Computed values

Formula  Case  Method  Remark  Result
unsupported w-ZnO(10-10) film (P6_3mc, 6 cation layers)  2×1 cell, bare, doped with 1 In for Zn and 1 N for O per 34 Å² cell, dopants in the outermost cation layer  PBEsol on r2SCAN+rVV10 geometries  not checked against measurements  solution energy (taking up bixbyite In2O3 and NH3 and giving off wurtzite ZnO and H2O) 1.323 eV per In; doping-induced change in the vacuum level difference (dopant-side surface minus opposite surface) -0.06 eV
a free-standing (-111) film of 6 cation layers cut from monoclinic (P21/c) HfO2  bare, doped with 2 In for Hf and 1 O vacancy per 44 Å² cell, dopants in the second cation layer  LDA on r2SCAN+rVV10 geometries  not checked against measurements; includes a move of the O vacancy to the surface  doping energy per In atom, bixbyite In2O3 source and m-HfO2 sink 0.725 eV per In; doping-induced change in the vacuum level difference (dopant-side surface minus opposite surface) -0.75 eV